{"formula": "CoPtAl2", "sg": "P4/mmm", "xc": "PET-OMat-S (machine-learned potential)", "remark": "doubtful: the cell and its end members may not have kept one structure", "mixing energy relative to CoAl and PtAl in the Pm-3m structure [meV atom⁻¹]": 9.591}